Calculated properties

reaction Ru(Me-amd)* → Ru* + Me-amd* on Ru(0001), Me-amd: N,N'-dimethylacetamidinate | harmonic transition-state theory on RPBE//rev-vdW-DF2 | log10 of the forward rate constant in s⁻¹ (200 °C) 10.4 | log10 of the forward rate constant in s⁻¹ (300 °C) 10.8 | log10 of the forward rate constant in s⁻¹ (400 °C) 11.1 | log10 of the backward rate constant in s⁻¹ (300 °C, per site at unit coverages) 8.2